otherwise H-terminated 4H-SiC(0001) with bilayer steps, reaction PH2* → PH* + H* (decomposition of an adsorbed fragment; the group's H moves to a surface C atom that is two bonds from its site) at two neighbouring atoms of a step's edge (C-PH2 and bare C), slab model with a 2.62 nm² lateral cell / RPBE//r²SCAN+rVV10 (remark: not checked against measurements) / reaction energy: -1.04 eV
gaseous La(NH2)3, name: triamidolanthanum / binary-encounter-Bethe (BEB) theory on Hartree-Fock orbitals with an ωB97M-V threshold (remark: not checked against measurements; Hartree-Fock's electronic state may differ from DFT's) / total electron-impact ionization cross section at 70 eV: 13.7 Å² / total electron-impact ionization cross section at 100 eV: 13.4 Å² / total electron-impact ionization cross section at 200 eV: 10.6 Å² / total electron-impact ionization cross section at 500 eV: 6.22 Å² / total electron-impact ionization cross section at 1000 eV: 3.76 Å²
the gas-phase dissociative ionization e⁻ + AlCl2(NSi2H6) → AlCl2 + NSi2H6⁺ (rearranged) + 2 e⁻ / B2GP-PLYP-D3(BJ)//ωB97X-D3(BJ) (remark: not checked against measurements) / thermochemical threshold energy at 0 K: 10.56 eV
amorphous SiO₂ surface bearing 4.1 OH groups per nm², reaction Mo(CO)6 → Mo(CO)5* + CO at a full inhibitor layer of trimethoxy(propyl)silane (bound by Si(nPr)(OMe)3 + H* → SiC5H13O2* + CH4O; 2.8 per nm²), 1.45 nm² of surface per supercell / r²SCAN+rVV10 (remark: not checked against measurements; from a constrained structure, not a true saddle; one patch of a glass that a learned potential made; the slab has a lower form) / transition-state energy (relative to the separated reactants): 3.13 eV / activation barrier (from the adsorbed state): 3.60 eV / shift of the transition-state energy by the inhibitor (inhibited less uninhibited surface, each at its best site): 2.76 eV